First-principles data

Formula  System  Functional  Remark  Result
amorphous Al2O3 with 7.2 OH per nm²  trimethylgallium adsorbed on a full inhibitor layer of (dimethylamino)trimethylsilane (bound by SiMe3(NMe2) + H* → SiC3H9* + C2H7N; 2.7 per nm²), less one molecule per cell,, 1.11 nm² cell  transition-state theory on optB88-vdW//r2SCAN+rVV10  not checked against measurements; one patch of a glass that a learned potential made; the slab has a lower form; with estimated vibrations  Arrhenius activation energy of molecular desorption at 250 °C 1.30 eV; common logarithm of k$_{des}$ in s⁻¹ for the molecularly adsorbed species leaving intact at 150 °C 4.3; common logarithm of k$_{des}$ in s⁻¹ for the molecularly adsorbed species leaving intact at 250 °C 7.3; common logarithm of k$_{des}$ in s⁻¹ for the molecularly adsorbed species leaving intact at 350 °C 9.3
amorphous SiO$_2$ film surface with an areal OH density of 4.1/nm²  (2,4-dimethylpentadienyl)(ethylcyclopentadienyl)ruthenium adsorbed on a full inhibitor layer of bis(dimethylamino)dimethylsilane (bound by SiMe2(NMe2)2 + H* → SiC4H12N* + C2H7N; 2.1 per nm²), 1.45 nm² cell  transition-state theory on optB88-vdW//r2SCAN+rVV10  not checked against measurements; one patch of a glass that a learned potential made; the slab has a lower form; with estimated vibrations  Arrhenius activation energy of molecular desorption at 250 °C 1.00 eV; common logarithm of k$_{des}$ in s⁻¹ for the molecularly adsorbed species leaving intact at 150 °C 7.0; common logarithm of k$_{des}$ in s⁻¹ for the molecularly adsorbed species leaving intact at 250 °C 9.3; common logarithm of k$_{des}$ in s⁻¹ for the molecularly adsorbed species leaving intact at 350 °C 10.8
clean Ru(0001)  TiI4 adsorbed, 1.01 nm² cell  transition-state theory on rev-vdW-DF2//r2SCAN+rVV10  this method missed its lab check on desorption  Arrhenius activation energy of molecular desorption at 250 °C 4.86 eV; common logarithm of k$_{des}$ in s⁻¹ for the molecularly adsorbed species leaving intact at 150 °C -39.9; common logarithm of k$_{des}$ in s⁻¹ for the molecularly adsorbed species leaving intact at 250 °C -28.8; common logarithm of k$_{des}$ in s⁻¹ for the molecularly adsorbed species leaving intact at 350 °C -21.3; common logarithm of k$_{des}$ in s⁻¹ for the molecularly adsorbed species leaving intact at 450 °C -15.9
bare TiN(100)  bis(cyclopentadienyl)ruthenium adsorbed on a full inhibitor layer of pyridine (bound by pyridine → C5H4N* + ½ H2; 4.5 per nm²), less one molecule per cell,, 1.78 nm² cell  transition-state theory on r2SCAN+rVV10  not checked against measurements; with estimated vibrations  Arrhenius activation energy of molecular desorption at 250 °C 0.49 eV; log10(ν$_{des}$ / s⁻¹) for desorption of the intact molecule at 250 °C 16.3; common logarithm of k$_{des}$ in s⁻¹ for the molecularly adsorbed species leaving intact at 150 °C 10.5; common logarithm of k$_{des}$ in s⁻¹ for the molecularly adsorbed species leaving intact at 250 °C 11.6; common logarithm of k$_{des}$ in s⁻¹ for the molecularly adsorbed species leaving intact at 350 °C 12.4
amorphous Si3N4 with 4.3 NH2 and 4.3 NH per nm²  tricarbonyl(trimethylenemethane)ruthenium adsorbed on a full inhibitor layer of methanesulfonic acid (bound by MeSO3H + NH2* → CH3SO3* + NH3; 3.4 per nm²), 1.16 nm² cell  transition-state theory on HSE06-D3(BJ)//r2SCAN+rVV10  not checked against measurements; one patch of a glass that a learned potential made; the slab has a lower form; with estimated vibrations  Arrhenius activation energy of molecular desorption at 250 °C 0.57 eV; common logarithm of k$_{des}$ in s⁻¹ for the molecularly adsorbed species leaving intact at 150 °C 10.8; common logarithm of k$_{des}$ in s⁻¹ for the molecularly adsorbed species leaving intact at 250 °C 12.1; common logarithm of k$_{des}$ in s⁻¹ for the molecularly adsorbed species leaving intact at 350 °C 13.0
bare tetragonal W2N(001), of the β-Mo2N type  H2 adsorbed, 1.46 nm² cell  transition-state theory on r2SCAN+rVV10  not checked against measurements; the adsorbed molecule has a nearly broken bond; the slab has a lower form  Arrhenius activation energy of molecular desorption at 250 °C 0.76 eV; log10(ν$_{des}$ / s⁻¹) for desorption of the intact molecule at 250 °C 15.5; common logarithm of k$_{des}$ in s⁻¹ for the molecularly adsorbed species leaving intact at 150 °C 6.4; common logarithm of k$_{des}$ in s⁻¹ for the molecularly adsorbed species leaving intact at 250 °C 8.1; common logarithm of k$_{des}$ in s⁻¹ for the molecularly adsorbed species leaving intact at 350 °C 9.3; common logarithm of k$_{des}$ in s⁻¹ for the molecularly adsorbed species leaving intact at 450 °C 10.2
amorphous HfO2 with 6.7 OH per nm²  pentanenitrile adsorbed, 1.19 nm² cell  transition-state theory on r2SCAN+rVV10  not checked against measurements; one patch of a glass that a learned potential made  Arrhenius activation energy of molecular desorption at 250 °C 1.07 eV; log10(ν$_{des}$ / s⁻¹) for desorption of the intact molecule at 250 °C 17.8; common logarithm of k$_{des}$ in s⁻¹ for the molecularly adsorbed species leaving intact at 150 °C 5.0; common logarithm of k$_{des}$ in s⁻¹ for the molecularly adsorbed species leaving intact at 250 °C 7.5; common logarithm of k$_{des}$ in s⁻¹ for the molecularly adsorbed species leaving intact at 350 °C 9.1; common logarithm of k$_{des}$ in s⁻¹ for the molecularly adsorbed species leaving intact at 450 °C 10.3
hydroxylated m-ZrO$_2$($\bar{1}$11) with 4.5 × 10¹⁴ bridging OH/cm²  tricarbonyl(trimethylenemethane)ruthenium adsorbed on a full inhibitor layer of acetic acid (bound by AcOH + OH* → C2H3O2* + H2O; 4.5 per nm²), less one molecule per cell,, 1.33 nm² cell  transition-state theory on r2SCAN+rVV10  not checked against measurements; with estimated vibrations  Arrhenius activation energy of molecular desorption at 250 °C 0.80 eV; log10(ν$_{des}$ / s⁻¹) for desorption of the intact molecule at 250 °C 17.6; common logarithm of k$_{des}$ in s⁻¹ for the molecularly adsorbed species leaving intact at 150 °C 8.0; common logarithm of k$_{des}$ in s⁻¹ for the molecularly adsorbed species leaving intact at 250 °C 9.9; common logarithm of k$_{des}$ in s⁻¹ for the molecularly adsorbed species leaving intact at 350 °C 11.1
amorphous InGaZnO$_4$ film surface with an areal OH density of 6.9/nm²  tetrakis(dimethylamido)hafnium adsorbed on a full inhibitor layer of (dimethylamino)trimethylsilane (bound by SiMe3(NMe2) + H* → SiC3H9* + C2H7N; 3.4 per nm²), less one molecule per cell,, 1.16 nm² cell  transition-state theory on HSE06-D3(BJ)//r2SCAN+rVV10  not checked against measurements; one patch of a glass that a learned potential made; the slab has a lower form; with estimated vibrations  Arrhenius activation energy of molecular desorption at 250 °C 0.77 eV; common logarithm of k$_{des}$ in s⁻¹ for the molecularly adsorbed species leaving intact at 150 °C 9.9; common logarithm of k$_{des}$ in s⁻¹ for the molecularly adsorbed species leaving intact at 250 °C 11.7; common logarithm of k$_{des}$ in s⁻¹ for the molecularly adsorbed species leaving intact at 350 °C 12.9
amorphous Ta2O5 with 4.7 OH per nm²  tricarbonyl(trimethylenemethane)ruthenium adsorbed on a full inhibitor layer of acetic acid (bound by AcOH + OH* → C2H3O2* + H2O; 3.9 per nm²), less one molecule per cell,, 1.27 nm² cell  transition-state theory on HSE06-D3(BJ)//r2SCAN+rVV10  not checked against measurements; one patch of a glass that a learned potential made; the slab has a lower form; with estimated vibrations  Arrhenius activation energy of molecular desorption at 250 °C 1.14 eV; common logarithm of k$_{des}$ in s⁻¹ for the molecularly adsorbed species leaving intact at 150 °C 3.9; common logarithm of k$_{des}$ in s⁻¹ for the molecularly adsorbed species leaving intact at 250 °C 6.6; common logarithm of k$_{des}$ in s⁻¹ for the molecularly adsorbed species leaving intact at 350 °C 8.3
clean Mo(110)  trimethylindium adsorbed, 1.12 nm² cell  transition-state theory on r2SCAN+rVV10  -  Arrhenius activation energy of molecular desorption at 250 °C 0.69 eV; log10(ν$_{des}$ / s⁻¹) for desorption of the intact molecule at 250 °C 17.5; common logarithm of k$_{des}$ in s⁻¹ for the molecularly adsorbed species leaving intact at 150 °C 9.3; common logarithm of k$_{des}$ in s⁻¹ for the molecularly adsorbed species leaving intact at 250 °C 10.9; common logarithm of k$_{des}$ in s⁻¹ for the molecularly adsorbed species leaving intact at 350 °C 11.9; common logarithm of k$_{des}$ in s⁻¹ for the molecularly adsorbed species leaving intact at 450 °C 12.6
bare W(110)  triethylaluminium adsorbed on a full inhibitor layer of (dimethylamino)trimethylsilane (bound by SiMe3(NMe2) → SiC5H14N* + ½ H2; 2.0 per nm²), less one molecule per cell,, 1.48 nm² cell  transition-state theory on rev-vdW-DF2//r2SCAN+rVV10  not checked against measurements; with estimated vibrations  Arrhenius activation energy of molecular desorption at 250 °C 2.29 eV; common logarithm of k$_{des}$ in s⁻¹ for the molecularly adsorbed species leaving intact at 150 °C -6.8; common logarithm of k$_{des}$ in s⁻¹ for the molecularly adsorbed species leaving intact at 250 °C -1.6; common logarithm of k$_{des}$ in s⁻¹ for the molecularly adsorbed species leaving intact at 350 °C 1.9
amorphous TiO$_2$ film surface with an areal OH density of 4.1/nm²  MoCl5 adsorbed on a full inhibitor layer of 3-hexyne (bound by hexyne + H* → C6H11*; 2.7 per nm²), less one molecule per cell,, 1.46 nm² cell  transition-state theory on rev-vdW-DF2//r2SCAN+rVV10  not checked against measurements; one patch of a glass that a learned potential made; with estimated vibrations  Arrhenius activation energy of molecular desorption at 400 °C 1.15 eV; common logarithm of k$_{des}$ in s⁻¹ for the molecularly adsorbed species leaving intact at 250 °C 5.9; common logarithm of k$_{des}$ in s⁻¹ for the molecularly adsorbed species leaving intact at 400 °C 8.4; common logarithm of k$_{des}$ in s⁻¹ for the molecularly adsorbed species leaving intact at 550 °C 10.0
clean Cu(111)  HfCl4 adsorbed on a full inhibitor layer of benzotriazole (bound by benzotriazole → C6H4N3* + ½ H2; 4.7 per nm²), less one molecule per cell,, 1.48 nm² cell  transition-state theory on rev-vdW-DF2//r2SCAN+rVV10  not checked against measurements; the inhibitors move aside, over an unknown barrier; with estimated vibrations  Arrhenius activation energy of molecular desorption at 250 °C 1.01 eV; common logarithm of k$_{des}$ in s⁻¹ for the molecularly adsorbed species leaving intact at 150 °C 4.8; common logarithm of k$_{des}$ in s⁻¹ for the molecularly adsorbed species leaving intact at 250 °C 7.1; common logarithm of k$_{des}$ in s⁻¹ for the molecularly adsorbed species leaving intact at 350 °C 8.7
amorphous Si$_2$N$_2$O surface model with NH$_2$, OH and NH groups at respective areal densities of 1.7, 3.4 and 3.4 nm⁻²  Ge2H6 adsorbed, 1.18 nm² cell  transition-state theory on r2SCAN+rVV10  not checked against measurements; one patch of a glass that a learned potential made; the slab has a lower form  Arrhenius activation energy of molecular desorption at 250 °C 0.36 eV; log10(ν$_{des}$ / s⁻¹) for desorption of the intact molecule at 250 °C 15.9; common logarithm of k$_{des}$ in s⁻¹ for the molecularly adsorbed species leaving intact at 150 °C 11.6; common logarithm of k$_{des}$ in s⁻¹ for the molecularly adsorbed species leaving intact at 250 °C 12.4; common logarithm of k$_{des}$ in s⁻¹ for the molecularly adsorbed species leaving intact at 350 °C 13.0